Calculated properties

Crystal, Space group, Functional, Result
intermetallic Sr2Rh5Zn5, No. 47, r2SCAN, Sr 4d PDOS at EF (states/eV/Sr atom) 0.23; Rh 4d PDOS at EF (states/eV/Rh atom) 0.64; Zn 3d PDOS at EF (states/eV/Zn atom) 0.013
Tl2FeHfO6, R3, r2SCAN+U, Tl 6s PDOS at EF (states/eV/Tl atom) 0.26; Tl 6p PDOS at EF (states/eV/Tl atom) 0.012; Fe 3d PDOS at EF (states/eV/Fe atom) 0.16; Hf 5d PDOS at EF (states/eV/Hf atom) 0.027; O 2p PDOS at EF (states/eV/O atom) 0.074
calcium ruthenium antimonide CaRuSb, No. 129, r2SCAN, Ca 3d PDOS at EF (states/eV/Ca atom) 0.56; Ru 4d PDOS at EF (states/eV/Ru atom) 0.73; Sb 5s PDOS at EF (states/eV/Sb atom) 0.026; Sb 5p PDOS at EF (states/eV/Sb atom) 0.33
intermetallic VFeCu, No. 63, r2SCAN, V 3d PDOS at EF (states/eV/V atom) 0.70; Fe 3d PDOS at EF (states/eV/Fe atom) 0.56; Cu 3d PDOS at EF (states/eV/Cu atom) 0.12
calcium copper nickel nitride Ca2CuNiN2, No. 47, r2SCAN, Ca 3d PDOS at EF (states/eV/Ca atom) 0.070; Cu 3d PDOS at EF (states/eV/Cu atom) 0.030; Ni 3d PDOS at EF (states/eV/Ni atom) 0.68; N 2p PDOS at EF (states/eV/N atom) 0.21
palladium gold antimonide Pd6Au3Sb, No. 11, r2SCAN, Pd 4d PDOS at EF (states/eV/Pd atom) 0.30; Au 5d PDOS at EF (states/eV/Au atom) 0.12; Sb 5s PDOS at EF (states/eV/Sb atom) 0.11; Sb 5p PDOS at EF (states/eV/Sb atom) 0.40
gold zinc antimonide Au6ZnSb, No. 123, r2SCAN, Au 5d PDOS at EF (states/eV/Au atom) 0.10; Zn 3d PDOS at EF (states/eV/Zn atom) 0.006; Sb 5s PDOS at EF (states/eV/Sb atom) 0.049; Sb 5p PDOS at EF (states/eV/Sb atom) 0.66
gold bismuth arsenide AuBiAs, No. 156, r2SCAN, Au 5d PDOS at EF (states/eV/Au atom) 0.12; Bi 6s PDOS at EF (states/eV/Bi atom) 0.034; Bi 6p PDOS at EF (states/eV/Bi atom) 0.46; As 4s PDOS at EF (states/eV/As atom) 0.037; As 4p PDOS at EF (states/eV/As atom) 0.69